La₆Ni₃P₁₆Pd₃S in P-43n; DFT (r2SCAN); volume 19.0 Å³/atom
Mg3P8Te3 in P21/m; r2SCAN+rVV10; volume 27.1 Å³/atom
Fe₆Sn₄Tb in R-3m; DFT (r2SCAN); volume 16.9 Å³/atom
O₆SnW₂ in P4₂/mnm; r2SCAN+U; volume 11.9 Å³/atom
Ba₃Te₅V in P6₃/mcm; DFT (r2SCAN); volume 34.1 Å³/atom
zinc hydride (ZnH₂) in P4₂/mnm; DFT (r2SCAN); volume 8.5 Å³/atom
AlCu₂LuNi₂ in Cmmm; DFT (r2SCAN); volume 14.1 Å³/atom
NaInSb4 in F222; r2SCAN+rVV10; volume 34.3 Å³/atom
CdCu₂O₄ in P2/c; r2SCAN+rVV10; volume 12.0 Å³/atom
CaO₆Pt₃ in Immm; DFT (r2SCAN); volume 11.6 Å³/atom
Cd2As3P in C2; r2SCAN+rVV10; volume 24.1 Å³/atom
Mg₂O₈Ti₃ in P6₃mc; r2SCANh; volume 10.8 Å³/atom